An isolated [2-1-10] nanowire with a diameter of 1.08 nm, made of niobium disilicide (NbSi2) (P6_222) (30 atoms per repeat, as Nb10Si20, 300 K, current along the wire) was studied in PBEsol on rescaled r2SCAN geometries (remark: not checked against measurements; partly reconstructed from the ideal cut; functionals differ widely on its moments; its moments gain little, and may vanish with more k-points; very sensitive to the Fermi level), where its ballistic conductance (Fermi level shifted by -0.2 eV) equals 2.79 G₀, its ballistic conductance (Fermi level shifted by -0.1 eV) equals 3.08 G₀, its ballistic conductance (Fermi level shifted by +0.1 eV) equals 3.32 G₀ and its ballistic conductance (Fermi level shifted by +0.2 eV) equals 3.23 G₀.
Within RPBE on rescaled r2SCAN geometries, an isolated [110] nanowire with a diameter of 0.78 nm, made of ditungsten nitride (W2N) (I4_1/amd) (24 atoms per repeat, as W16N8, 300 K, current along the wire) (remark: not checked against measurements; partly reconstructed from the ideal cut; functionals differ widely on its moments; its moments gain little, and may vanish with more k-points) is found to have a ballistic conductance (Fermi level shifted by -0.2 eV) of 1.87 G₀, a ballistic conductance (Fermi level shifted by -0.1 eV) of 1.89 G₀, a ballistic conductance (Fermi level shifted by +0.1 eV) of 1.61 G₀ and a ballistic conductance (Fermi level shifted by +0.2 eV) of 1.82 G₀.
Within r2SCAN, a free-standing 0.96 nm diameter [100] nanowire of OsAl (Pm-3m) (16 atoms per repeat, as Al8Os8, 300 K, current along the wire) (remark: not checked against measurements; partly reconstructed from the ideal cut) is found to have a ballistic conductance of 11.0 G₀, a ballistic conductance per cross-sectional area of 1.18 ×10¹⁵ S/m², a ratio to the bulk's ballistic conductance per area of 0.942 and a ratio to the bulk's conductivity (at the same constant relaxation time) of 0.541.
Within r2SCAN, an isolated [0001] nanowire with a diameter of 0.63 nm, made of Pd2Al3 (P-3m1) (10 atoms per repeat, as Al6Pd4, 300 K, current along the wire) (remark: not checked against measurements; gapped, so only thermal carriers conduct and the value is very unsure) is found to have a ballistic conductance of 0.0174 G₀, a ballistic conductance per cross-sectional area of 0.0044 ×10¹⁵ S/m², a ratio to the bulk's ballistic conductance per area of 0.0100 and a ratio to the bulk's conductivity (at the same constant relaxation time) of 0.0036.